Simulation summary

crystal, symmetry, theory, result, lab value
CsBiCl14, P1, r2SCAN+rVV10, stiffness coefficient c44 1.4 GPa; stiffness coefficient c55 2.6 GPa; stiffness coefficient c66 3.0 GPa; stiffness coefficient c14 -0.5 GPa; stiffness coefficient c15 1.6 GPa; stiffness coefficient c16 -0.3 GPa, -
orthorhombic Fe2(O2)F5, "Imma, no. 74", r2SCAN+U, energy above the ground-state hull 147 meV atom⁻¹; theoretical density 3.41 g/cc, -
monoclinic RbPa3S6, "P21/m, no. 11", r2SCAN+rVV10, minimum Pa–S interatomic distance 2.71 angstrom; minimum Rb–S interatomic distance 3.28 angstrom, -
rhombohedral CaMg2NpO6, "R3, no. 146", r²SCAN, magnitude of m_s(Np) with SOC 0.96 Bohr magnetons; net spin magnetisation including spin-orbit coupling 0.95 μB per formula unit, -
triclinic CuSeO4·5H2O, "P-1, no. 2", r2SCAN+rVV10 shifted to the HSE06 gap, "refractive index (589 nm, 17° from c) 1.56; real part of the refractive index at 589 nm with the electric field 18° off the a axis 1.56; refractive index at 589 nm for light polarized at 29° to b 1.57", -
monoclinic lithium niobate, "C2/m, no. 12", r²SCAN, energy above the ground-state hull 60 meV atom⁻¹; cohesive energy 6.04 eV per atom; theoretical density 4.07 g/cc, "LiNbO3 (ilmenite, R3c): density = 4.628 g/cm³ (single crystal)"
trigonal BiNiIO6, "P-31c, no. 163", r²SCAN, calculated bandgap energy 1.81 eV, -
MnNi6Al, P4/mmm, r²SCAN, "ħω_p (intraband, unscreened) 5.24 eV; lowest bare plasma energy over all polarisations 5.17 eV; lowest plasmon energy 12.22 eV; plasmonic figure of merit −ε′/ε″ at 633 nm 0.02; solar absorptance α_s (opaque) 36 %; visible transmittance T_vis at a film thickness of 10 nm 16 %", -